Simulation summary

bare W(110), reaction Hf(NMe2)4 → C8H23HfN4* + H* (by C-H scission; Hf(NMe2)4 = tetrakis(dimethylamido)hafnium) at a full inhibitor layer of pyridine (bound by pyridine → C5H4N* + ½ H2; 4.7 per nm²), 1.48 nm² cell, gas at 10 Pa / transition-state theory on r2SCAN+rVV10 (remark: not checked against measurements; assumes that the H is carried off; the inhibitors move aside, over an unknown barrier; with estimated vibrations) / log10 of the net rate per site in s⁻¹, ignoring competing reactions (150 °C): -23.1 / log10 of the net rate per site in s⁻¹, ignoring competing reactions (250 °C): -20.0 / log10 of the net rate per site in s⁻¹, ignoring competing reactions (350 °C): -17.9
the gas-phase reaction Al(CH3)ClI → AlI + CH3Cl / r2SCAN+rVV10//PBE0-D3(BJ) (remark: not checked against measurements) / reaction enthalpy at 298 K: 312.4 kJ/mol
gas-phase dissociative ionization e⁻ + 2-C4F8 → CF3CFCFCF2⁺ + F + 2 e⁻, parent molecule: (E)-octafluoro-2-butene / r2SCAN-D4//ωB97X-D3(BJ) / thermochemical threshold energy at 0 K: 13.01 eV
amorphous InGaZnO_x (In/Ga/Zn molar ratio 2/2/1), Ga atom (bonded to 4 O; 3.56 Å from the defect) at interstitial H (charge -1; as H on metal; nearest metals In at 1.8 Å, In at 2.0 Å, Ga at 2.8 Å, In at 3.1 Å and Zn at 3.2 Å) / r2SCAN (remark: such values missed their lab check; a learned potential made the glass; usually not the lowest form at this charge) / quadrupole coupling C_Q of ⁷¹Ga: 28.7 MHz / field-gradient asymmetry η: 0.65
Ti$_{5}$Si$_{3}$ (pentatitanium trisilicide) (P6$_{3}$/mcm, No. 193), Ta at the Si position, chemical-potential range limited by precipitation of the pure elements or by vacancies forming spontaneously, without other compounds as competing phases / optB86b-vdW on r2SCAN geometries (remark: not checked against measurements) / solution energy (Ti-rich, Ta from bulk Ta): 1.40 eV / solution energy (Si-rich, Ta from bulk Ta): 3.47 eV
gaseous ReCl3, name: rhenium trichloride / ωB97M-V//ωB97X-D3(BJ) / ground-state spin multiplicity: 5
amorphous InGaZnO_x (In/Ga/Zn molar ratio 1/3/6), O atom (neighbours Ga at 1.89 Å (which has 4 O), Ga at 1.97 Å (3 O), Zn at 2.15 Å (5 O), Zn at 2.18 Å (4 O); 2.55 Å from the defect) at an O vacancy holding one H (charge -1; as H on metal; the missing O was bonded to 2 Ga and 1 Zn; nearest metals Ga at 1.8 Å, Zn at 2.0 Å, Ga at 2.4 Å, Zn at 2.5 Å and Zn at 3.1 Å) / LAK ΔSCF on r2SCAN geometries (remark: not checked against measurements; a learned potential made the glass; it may ionize in a larger cell; metals trap two of the electrons, and in HSE06 such forms are almost never as stable as charge +1; without the cell's charged background, about 0.2 eV higher per unit of positive charge) / core-level O 1s binding-energy shift (relative to its element's mean in the defect-free film): -0.02 eV
bare Ru(0001) surface, reaction toluidine → C7H8N* + H* (by N-H scission; toluidine = p-toluidine), 1.01 nm² periodic slab, gas held at 10 Pa / transition-state theory on optB88-vdW//r2SCAN+rVV10 (remark: r2SCAN+rVV10 missed its lab check on sticking probabilities; assumes that the H is carried off; with estimated vibrations) / log10 of the net rate per site in s⁻¹, ignoring competing reactions (150 °C): 3.9 / log10 of the net rate per site in s⁻¹, ignoring competing reactions (250 °C): 4.3 / log10 of the net rate per site in s⁻¹, ignoring competing reactions (350 °C): 4.3 / log10 of the net rate per site in s⁻¹, ignoring competing reactions (450 °C): 4.3